When intermetallic Sr2PdIn2Sn4 (space group I4/mmm, no. 139) is calculated with r2SCAN, the Sr-4d N(EF) per eV per Sr atom is 0.34, the Pd-4d N(EF) per eV per Pd atom is 0.25, the In-5s N(EF) per eV per In atom is 0.097, the In-5p N(EF) per eV per In atom is 0.24, the Sn-5s N(EF) per eV per Sn atom is 0.075 and the Sn-5p N(EF) per eV per Sn atom is 0.40.